{"compound": "trigonal TaS₂", "space_group": "P-3m1, trigonal", "system": "fixed HfS₂ cell", "method": "r²SCAN+rVV10", "lowest optical phonon at the zone centre (negative if imaginary) [cm⁻¹]": 118.0}
{"compound": "orthorhombic TaCuBr₂F", "space_group": "Pmmm, orthorhombic", "method": "PET-OMat-S (machine-learned potential)", "lowest optical phonon at the zone centre (negative if imaginary) [cm⁻¹]": -33.49}
{"compound": "monoclinic Ti₇NiSi₈", "space_group": "Pm, monoclinic", "method": "PET-OMat-S (machine-learned potential)", "lowest optical phonon at the zone centre (negative if imaginary) [cm⁻¹]": 70.92}
{"compound": "monoclinic Sr₂InNbN₄", "space_group": "C2/m, monoclinic", "method": "PET-MAD-S 1.6+D3(BJ) (machine-learned potential)", "lowest optical phonon at the zone centre (negative if imaginary) [cm⁻¹]": -220.6}
{"compound": "wurtzite AlN", "space_group": "P6₃mc, hexagonal", "system": "-1.6% equibiaxial strain in (10-10)", "method": "r²SCAN+D3(BJ)", "lowest optical phonon at the zone centre (negative if imaginary) [cm⁻¹]": 249.2, "mean electronic relative permittivity": 4.156, "measured": "unstrained AlN (P63mc): electronic permittivity 4.6"}
{"compound": "rhombohedral MgTl₂N₂", "space_group": "R-3m, rhombohedral", "method": "MACE-MPA-0 (machine-learned potential)", "lowest optical phonon at the zone centre (negative if imaginary) [cm⁻¹]": 43.89}
{"compound": "Ga4PAs3", "space_group": "P-43m", "method": "GFN1-xTB (tight binding)", "lowest optical phonon at the zone centre (negative if imaginary) [cm⁻¹]": 67.19}
{"compound": "Ca2TiSnO6", "space_group": "P4/mmm", "method": "rigid-ion Morse (force field)", "lowest optical phonon at the zone centre (negative if imaginary) [cm⁻¹]": 72.54}
{"compound": "MgCdZnO3", "space_group": "P3m1", "system": "+1.5% uniaxial strain along [0001]", "method": "GGA-PBE", "lowest optical phonon at the zone centre (negative if imaginary) [cm⁻¹]": 61.30}
{"compound": "ScAl5N6", "space_group": "C2/m", "method": "GGA-PBEsol", "lowest optical phonon at the zone centre (negative if imaginary) [cm⁻¹]": 250.6, "mean electronic relative permittivity": 6.084, "long-wavelength refractive index (mean over directions)": 2.467}
{"compound": "tetragonal In₂AsSb", "space_group": "P-4m2, tetragonal", "method": "PET-MAD-S 1.6 (machine-learned potential)", "lowest optical phonon at the zone centre (negative if imaginary) [cm⁻¹]": 41.43}
{"compound": "P-AuBr", "system": "-4.5% strain applied along the [100] axis", "method": "vdW-DF-cx", "lowest optical phonon at the zone centre (negative if imaginary) [cm⁻¹]": 15.83}
{"compound": "TaHfC2", "space_group": "P-3m1", "method": "PET-OMAD-S (machine-learned potential)", "lowest optical phonon at the zone centre (negative if imaginary) [cm⁻¹]": 85.68}
{"compound": "BaPbZr2O6", "space_group": "Pmm2", "method": "GGA-PBEsol", "lowest optical phonon at the zone centre (negative if imaginary) [cm⁻¹]": 43.35, "mean electronic relative permittivity": 5.477, "long-wavelength refractive index (mean over directions)": 2.340}
{"compound": "CaHBr", "space_group": "P4/nmm", "system": "+2% biaxial strain in the (001) plane, other dimensions held", "method": "r²SCAN+D3(BJ)", "lowest optical phonon at the zone centre (negative if imaginary) [cm⁻¹]": 78.96}
{"compound": "trigonal Ge₅Si₃", "space_group": "P3m1, trigonal", "system": "-1.2% strain applied along the [0001] axis", "method": "Tersoff (force field)", "lowest optical phonon at the zone centre (negative if imaginary) [cm⁻¹]": 72.72}
{"compound": "tetragonal ScInN₂", "space_group": "P-4m2, tetragonal", "method": "GGA-PBE", "lowest optical phonon at the zone centre (negative if imaginary) [cm⁻¹]": 160.1}
{"compound": "tetragonal MgAlSi", "space_group": "P4/nmm, tetragonal", "method": "r2SCAN meta-GGA", "lowest optical phonon at the zone centre (negative if imaginary) [cm⁻¹]": 136.5}
{"compound": "rutile GeO2", "space_group": "P42/mnm", "system": "+6.75% shear strain between [100] and [001]", "method": "PET-MAD-S 1.6 (machine-learned potential)", "lowest optical phonon at the zone centre (negative if imaginary) [cm⁻¹]": 160.5}
{"compound": "cubic MnCoAlSi", "space_group": "F-43m, cubic", "system": "uniaxial ε_[111] = +1.5%, ε⊥ = 0", "method": "GGA-PBE", "lowest optical phonon at the zone centre (negative if imaginary) [cm⁻¹]": 220.1}
{"compound": "SiGe", "space_group": "P3m1", "method": "PET-MAD-S 1.6 (machine-learned potential)", "lowest optical phonon at the zone centre (negative if imaginary) [cm⁻¹]": 62.32}
{"compound": "CaIrO3-type Ga₂O₃", "method": "GGA-PBEsol", "lowest optical phonon at the zone centre (negative if imaginary) [cm⁻¹]": -52.30, "mean electronic relative permittivity": 5.108, "long-wavelength refractive index (mean over directions)": 2.260, "measured": "Ga2O3 (C2/m): refractive index 1.93; Ga2O3 (β, C2/m): electronic permittivity 3.57"}
{"compound": "Al6P5As", "space_group": "R3", "method": "SevenNet-0 (machine-learned potential)", "lowest optical phonon at the zone centre (negative if imaginary) [cm⁻¹]": 102.4}
{"compound": "α-Zr", "space_group": "P63/mmc", "method": "MACE-MPA-0 (machine-learned potential)", "lowest optical phonon at the zone centre (negative if imaginary) [cm⁻¹]": 63.62}